Calculated properties

Within PET-OMat-S (machine-learned potential), W2N [R-3m, #166] (8 GPa) is found to have a wavenumber of the lowest-lying optical phonon at the Brillouin zone centre (negative if imaginary) of 125.5 cm^-1. Within r2SCAN, Y4HfZrN6 [C2/m, #12] ((001)-plane biaxial strain: -1.2%) is found to have an a-axis length of 5.759 angstrom, a lattice parameter b of 10.02 angstrom, a cell length c of 5.854 angstrom, a density of 7.397 g/cm3, a mean NN distance of 2.315 angstrom and a minimum distance from N to its nearest neighbors of 2.267 angstrom. Within r2SCAN, TiNi5 [Cmmm, #65] ([001] axis strained uniaxially by -1%) (remark: without LO-TO splitting) is found to have a highest phonon wavenumber at q = 0 (without LO–TO splitting) of 284 cm^-1. Zr3MoW2Si3 [Amm2, #38] was studied in PBEsol, where its mean atomic volume equals 16 Å³/atom. La2AgP2O [C2/m, #12] was studied in r2SCAN, where its E_f equals -1.9 eV per atom. Y2AlC [R-3m, #166] was studied in PET-OMat-S (machine-learned potential), where its mean atomic volume equals 22 Å³/atom. Within PBEsol, La6AsP3 [Cm, #8] is found to have an electronic density of states near the Fermi level (within about 0.4 eV) of 0.853 states/eV per atom, an ω_max(Γ) of the simulation cell of 267.9 cm^-1 and a mixing enthalpy with respect to P-3m1 La3P2 and P-3m1 La3As2 of 1.610 meV atom⁻¹. TaIr2 [P2/m, #10] was studied in PBEsol, where its electronic density of states near the Fermi level (within about 0.4 eV) equals 0.502 states/eV per atom. SnGe3C4 [Amm2, #38] was studied in r2SCAN, where its static εr equals 11. W3MoRh2 [Fmm2, #42] was studied in HSE06, where its mean atomic volume equals 16 Å³/atom. Ca2AuCu3 [Cm] was studied in r²SCAN+SOC, where its electronic density of states near the Fermi level (within about 0.2 eV) equals 0.365 states/eV per atom. Within HSE06, Al2Ga3N3O3 [Pmm2] is found to have a mean atomic volume of 12 Å³/atom. Within r2SCAN, In3Li [Pm-3m, #221] (using the In3Ga cell parameters) (remark: doubtful: two programs disagree under PBEsol) is found to have an electron-phonon interaction constant lambda of 0.855. Within PET-MAD-S 1.6 (machine-learned potential), ZrAl7 [Fm-3m, #225] is found to have a bulk modulus B of 83 GPa. Within ωB97X, YCd2SbO6 [R3, #146] (+1.5% shear, axes [0001] and [11-20]) is found to have a calculated direct band gap of 8.470 eV. ZnGa2HfN4 [I-42m] was studied in PBEsol, where its VRH shear modulus G equals 67.26 GPa, its VRH-averaged elastic modulus E equals 178.4 GPa, its c11 equals 217.7 GPa, its c12 equals 142.5 GPa and its c13 equals 143.7 GPa. Al4PN3 [P-43m, #215] was studied in PET-MAD-S 1.6 (machine-learned potential), where its directionally averaged lattice thermal conductivity κL at room temperature equals 92.07 W m⁻¹ K⁻¹ and its isotopically pure lattice thermal conductivity κ_pure at room temperature, averaged over x, y and z equals 92.10 W m⁻¹ K⁻¹. Within MN12-SX, Cs2PtF4Cl2 [I4/mmm, #139] ([001] axis strained uniaxially by -2%) is found to have a calculated direct band gap of 3.782 eV. Sn5Pb3O12 [P1, #1] was studied in r²SCAN+rVV10, where its mixing enthalpy with respect to P21/c Pb2O3 and P21/c Sn2O3 equals 64.09 meV atom⁻¹. Within PBEsol, Fr2Li3I4Br [C2/m, #12] is found to have a mean atomic volume of 36 Å³/atom. ScPb2NbO6 [Amm2, #38] was studied in PET-OMAD-S (machine-learned potential), where its bulk modulus B equals 104 GPa. Ru2RhNiAl4 [Pmm2, #25] ([100] axis strained uniaxially by -2%) was studied in r2SCAN, where its longest Rh–neighbour distance in the first coordination sphere equals 2.988 angstrom and its mean lateral strain ε_lat equals 0.550 %. CsRbAu2O4 [Amm2, #38] (3 GPa) was studied in PBEsol, where its wavenumber of the lowest-lying optical phonon at the Brillouin zone centre (negative if imaginary) equals 45.43 cm^-1. Within r²SCAN+SOC, La3SbBiAs [C2/c, #15] (remark: doubtful: it includes the strain energy of another functional's geometry) is found to have an E_f of -1.5 eV per atom.